{"compound": "Ta3Y/a-HfO2 interface", "method": "r2SCAN", "remark": "a learned potential made the glass", "work function of the separated electrode [eV]": 2.938, "unrelaxed interfacial separation energy per unit area [J/m2]": 3.251}
{"compound": "W3Cu/a-ZrO2 interface", "method": "r2SCAN", "remark": "a learned potential made the glass", "work function of the separated electrode [eV]": 4.241, "unrelaxed interfacial separation energy per unit area [J/m2]": 2.563}
{"compound": "crystalline TiN/a-HfO2 interface", "method": "r2SCAN", "remark": "a learned potential made the glass", "work function of the separated electrode [eV]": 2.644, "unrelaxed interfacial separation energy per unit area [J/m2]": 1.686}
{"compound": "crystalline Zr3Nb on amorphous ZrO2 with 4.5 O/nm² between them", "method": "r2SCAN", "remark": "a learned potential made the glass", "work function of the separated electrode [eV]": 3.979, "unrelaxed interfacial separation energy per unit area [J/m2]": 4.206}
{"compound": "Y3Cr/a-HfO2 interface", "method": "r2SCAN", "remark": "a learned potential made the glass", "work function of the separated electrode [eV]": 3.041}
{"compound": "crystalline MoZrN2/a-HfSiO4 interface", "method": "r2SCAN", "remark": "a learned potential made the glass", "work function of the separated electrode [eV]": 4.319, "unrelaxed interfacial separation energy per unit area [J/m2]": 1.324}
{"compound": "crystalline Hf3Al/a-ZrO2 interface, with 2 interfacial O atoms per nm²", "method": "r2SCAN", "remark": "a learned potential made the glass", "work function of the separated electrode [eV]": 3.750, "unrelaxed interfacial separation energy per unit area [J/m2]": 4.573}
{"compound": "crystalline VWN2/a-Al2O3 interface, with 7 interfacial O atoms per nm²", "method": "r2SCAN", "remark": "a learned potential made the glass", "work function of the separated electrode [eV]": 6.287}
{"compound": "crystalline MoC on amorphous Al2O3", "method": "r2SCAN", "remark": "a learned potential made the glass", "work function of the separated electrode [eV]": 4.220, "unrelaxed interfacial separation energy per unit area [J/m2]": 0.833}
{"compound": "InMn/a-Al2O3 interface", "method": "r2SCAN", "remark": "a learned potential made the glass", "work function of the separated electrode [eV]": 4.232, "unrelaxed interfacial separation energy per unit area [J/m2]": 0.425}
{"compound": "CuHf/a-HfO2 interface", "method": "r2SCAN", "remark": "a learned potential made the glass", "work function of the separated electrode [eV]": 3.651, "unrelaxed interfacial separation energy per unit area [J/m2]": 3.359}
{"compound": "crystalline MoV/a-HfO2 interface, with 2 interfacial O atoms per nm²", "method": "r2SCAN", "remark": "a learned potential made the glass", "work function of the separated electrode [eV]": 4.806, "unrelaxed interfacial separation energy per unit area [J/m2]": 2.901}